Computed values

With ωB97M-V//ωB97X-D3(BJ), we obtain for the gas-phase dissociation Ni(EtCp)⁻ → Ni + EtCp⁻ (remark: not checked against measurements; a ground state's spin is unsure) an energy of dissociation at 0 K of 1.73 eV.

With ωB97M-V//ωB97X-D3(BJ), we obtain for the gas-phase dissociation Ir(PF3)2⁻ → Ir(PF3) + PF3⁻ (remark: not checked against measurements) an energy of dissociation at 0 K of 4.38 eV.

Calculations on the gas-phase dissociation CoCp2⁺ → CoCp⁺ + Cp with ωB97M-V//ωB97X-D3(BJ) (remark: not checked against measurements; the double hybrid and the other functionals disagree) yield an energy of dissociation at 0 K of 4.68 eV.

With ωB97M-V//ωB97X-D3(BJ), we obtain for the dissociation of gas-phase PtBr₄⁺ into PtBr₃⁺ and Br (remark: not checked against measurements; a ground state's spin is unsure) an energy of dissociation at 0 K of 1.60 eV.